DFT results

According to GGA-PBEsol, ordered InAs0.5Sb0.5 [#156] has a volume of 31 Å^3/atom.